Computed values

According to DFT-PBEsol, La2Se2HF (P-6m2) has a harmonic mean of the directional hole effective masses of 0.992 mₑ, a Voigt–Reuss–Hill shear modulus of 49.25 GPa, a VRH Young's modulus of 123.3 GPa, a C11 of 162.8 GPa, a C12 of 64.80 GPa and a C13 of 46.41 GPa.
At the DFT-r2SCAN level, Sc3Al4Ge2 (P-62m) shows a ΔEf of -0.58 eV/atom.
At the DFT-r2SCAN level, BeZnPb2P2As2 (P1) shows a cell length a of 5.715 Å, a b of 5.716 Å, a lattice constant c of 7.038 Å, a crystal density of 6.161 g/cc, an average nearest-neighbor distance of 2.346 Å and a mean bond length at the P site for 4-fold coordination of 2.455 Å.
At the DFT (LDA) level, Ti6CuTe2 (P-62m) (remark: doubtful: the average over energy may be far from the value at the Fermi level itself, and can even change the other way) shows a near-Fermi-level density of states (DOS, window half-width ≈ 0.2 eV) of 0.745 states/eV per atom.